Computed values

r²SCAN with HSE06's shift gives a-SiBC (atomic ratio Si:B:C = 21:34:45, density 2.609 g/cm³) (remark: a learned potential made the glass; this method failed a lab check: refractive index) a refractive index (633 nm) of 2.921.

r²SCAN with HSE06's shift gives amorphous In61Ga26Sn13 oxide (remark: a learned potential made the glass) a refractive index (633 nm) of 2.070.